{"compound": "TiPt4Al3", "space_group": "P4/mmm", "system": "on the lattice of TiRh4Al3", "method": "DFT (LDA)", "electronic density of states near the Fermi level (within about 0.2 eV) [states/eV per atom]": 0.550}
{"compound": "Al3GeLa2", "space_group": "P-6m2", "system": "lattice fixed to that of Sr2Al3Ge", "method": "DFT-HSE06", "electronic density of states near the Fermi level (within about 0.2 eV) [states/eV per atom]": 0.376}
{"compound": "CSi2", "space_group": "C2/m", "method": "DFT-r2SCAN", "electronic density of states near the Fermi level (within about 0.2 eV) [states/eV per atom]": 0.137}
{"compound": "MgScRh", "space_group": "P-62m", "method": "DFT-HSE06", "electronic density of states near the Fermi level (within about 0.2 eV) [states/eV per atom]": 0.468}